Within r²SCAN, SrLuTcH6 (R3m) is found to have a calculated band-gap energy of 1.7 eV.